(Zn, Sn)-codoped GaN in the rocksalt structure (4.17% and 4.17% of cation sites, respectively), fully relaxed, single Ga$_{44}$Zn$_{2}$Sn$_{2}$N$_{48}$ SQS | r2SCAN meta-GGA (remark: not checked against measurements) | a-axis length: 4.242 Å
Li-Hf codoped zincblende AlN with 12.5% and 25% of the cations replaced, respectively, fully relaxed, single Al$_{30}$Hf$_{12}$Li$_{6}$N$_{48}$ SQS | DFT (PBEsol) (remark: not checked against measurements) | a-axis length: 4.540 Å
ZnO in the flat-layer P6_3/mmc-type hexagonal structure (planarity imposed), 25% of cation sites occupied by Be, epitaxially strained to the (0001) plane of the wurtzite phase at -2% biaxial strain, single Zn$_{36}$Be$_{12}$O$_{48}$ SQS | r2SCAN meta-GGA (remark: not checked against measurements) | a-axis length: 3.036 Å | cell length c: 5.514 Å
Pca2₁ HfO$_{2}$ with Ba on 3.12% and Ta on 6.25% of the cation sites, fully relaxed, single Hf$_{29}$Ta$_{2}$BaO$_{64}$ SQS | HSE06 hybrid DFT (remark: not checked against measurements) | a-axis length: 5.266 Å | unit-cell dimension along the b axis: 5.052 Å | cell length c: 5.083 Å